Within HSE06, the (101) surface of CuFeS2 (I-42d) (ending in S over Fe, S and Fe, from the bulk band edges) is found to have an ionization potential (IP) of 6.73 eV. Within HSE06, a (010)-oriented O-form phosphorus pentoxide surface (top layer a half-occupied layer of O, then O and P, from the bulk band edges) is found to have an ionization potential (IP) of 11.28 eV. a (02-21)-oriented rhombohedral Co3Sb4O6F6 surface (R3, No. 146) (top layer a half-occupied layer of O2F2, then Sb, from the bulk band edges) was studied in r²SCAN+U, where its ionization potential (IP) equals 6.26 eV. The (001) surface of Sr2WO5 (C2/c) (ending in half a plane of O over Sr, from the bulk band edges) was studied in r2SCAN, where its ionization potential (IP) equals 4.68 eV. Within HSE06, the (11-1) surface of YAgW2O8 (C2/m) (ending in Ag over half a plane of O, half a plane of O and O, from the bulk band edges) is found to have an ionization potential (IP) of 7.02 eV. The (010) surface of Cu2ZnSiSeS3 (Cm) (ending in CuS over ZnSiSeS, from the bulk band edges) was studied in HSE06, where its ionization potential (IP) equals 6.19 eV. a (110)-oriented tetragonal ZnIn2SnP4 surface (I-42m, No. 121) (top layer P, then 2 In, from the bulk band edges) was studied in HSE06, where its ionization potential (IP) equals 5.50 eV. Within r²SCAN+rVV10, a (0001)-oriented hexagonal WMo3Se8 surface (P-6m2, No. 187) (top layer Se, then W, from the bulk band edges) is found to have an ionization potential (IP) of 5.11 eV. Within HSE06, a (100)-oriented tetragonal LiBeP surface (P4/nmm, No. 129) (top layer a half-occupied layer of LiBeP, then LiBeP, from the bulk band edges) is found to have an ionization potential (IP) of 4.76 eV. Within r2SCAN, a (110)-oriented spinel MgRh2O4 surface (top layer a half-occupied layer of O, then a half-occupied layer of Rh, a half-occupied layer of O and MgRhO2, from the bulk band edges) is found to have an ionization potential (IP) of 5.68 eV. The (01-12) surface of Ca3(BO3)2 (R-3c) (ending in O over Ca, from the bulk band edges) was studied in r2SCAN, where its ionization potential (IP) equals 5.89 eV. a (110)-oriented triclinic BaCu2SnSeS3 surface (P1, No. 1) (top layer SeS, then Cu, from the bulk band edges) was studied in r²SCAN+rVV10, where its ionization potential (IP) equals 5.30 eV.